Computed values

| crystal | system | theory | remark | Ni 2p3/2 core-level shift with respect to the substrate line [eV] |
|---|---|---|---|---|
| bare NiSi(010), in the setting Pnma, whose b is the shortest axis | surface Ni atom (bonded to H and 4 Si, and to Si of the adsorbate; 0.2 Å above the adsorbate-free surface's top heavy atom) beside reacted trisilylamine (split into H7NSi3 (on Ni and Si), H (on Si) and H (on Ni)), coverage 0.89 per nm² | PBEsol ΔSCF on r²SCAN+rVV10 geometries | its lab check passed, but had no case like this; the thin slab distorts; the surface is metastable, as it has a lower form; other products may be lower | 0.07 |